Calculated properties

* β-Si3N4 (P63/m), C on N's site next to interstitial O, charge +2, spin 1/2, on the N site with 3 Si at a mean 1.73 Å, about C1 symmetry, nucleus: Si with 4 N at 1.71 to 1.94 Å, 2.79 Å from the atom with the most spin: DD-PBE0 on HSE06 geometries net spin on the atom (in its Voronoi cell) 0.025 electrons